Ru(0001) with adsorbed HCN | rev-vdW-DF2 | shortest bond from adsorbate C to surface Ru 2.19 Å | shortest bond from adsorbate N to surface Ru 2.05 Å | C-H bond length within the adsorbate 1.10 Å | C-N bond length within the adsorbate 1.36 Å